NbS2Se2W [P-6m2]; optB88-vdW; density of states within about 0.4 eV of the Fermi level: 0.400 states/eV per atom
BeCdSeTe [P3m1], Sb at the Se position, doped with 25% antimony; r2SCAN; lattice constant a: 4.138 Å; lattice constant c: 7.060 Å; mean distance from the doped site to its nearest neighbour: 2.375 Å; change in volume per atom: 2.045 %